formula, space group, theory, E − E_fluorite [meV/atom]
SrF2, P42/mnm, r2SCAN, 135.1
CaF2, Pnma, PBEsol+D3, 27.99